Calculated properties

At the DFT-r2SCAN level, CuAlTeS (No. 9) shows a formation energy per atom of -0.7 eV per atom.

According to DFT-r2SCAN, Cu3MoS4 (No. 215) (at 600 K) has a third-order force as a percentage of the second-order force for classical thermal displacements of 30, a percentage contribution of four-phonon processes to the scattering of heat-carrying phonons of 21 and a coherences' conductivity κ_C as a percentage of total lattice thermal conductivity of 9.